DFT results

Within rVV10, an isolated sheet of monoclinic silicon phosphide (C2/m) (2 layers thick) is found to have a cleaving energy of 0.38 J/m2. Within r²SCAN+D3(BJ), a sheet of TiPBr (P3m1) (2 layers) is found to have a cleaving energy of 0.42 J/m2. Within PET-OMAD-S+D3(BJ) (machine-learned potential), an isolated sheet of rhombohedral Zn2PBr (R3m) (3 layers thick) is found to have a cleaving energy of 0.46 J/m2. An isolated sheet of monoclinic CdZnBr4 (C2/m) (1 layer thick) was studied in PBE+D3(BJ), where its cleaving energy equals 0.21 J/m2. An isolated sheet of trigonal In2TeSe (P3m1) (2 layers thick) was studied in PET-MAD-S 1.6+D3(BJ) (machine-learned potential), where its cleaving energy equals 0.30 J/m2. Within PET-OMat-S+D3(BJ) (machine-learned potential), an isolated sheet of orthorhombic copper(I) sulfate (Fddd) (3 layers thick) is found to have a cleaving energy of 0.61 J/m2. Within rev-vdW-DF2, an isolated sheet of 1T-vanadium disulfide (1 layer thick) is found to have a cleaving energy of 0.46 J/m2. An isolated sheet of trigonal B2CTe (P3m1) (3 layers thick) was studied in rev-vdW-DF2 (remark: doubtful), where its cleaving energy equals 0.57 J/m2.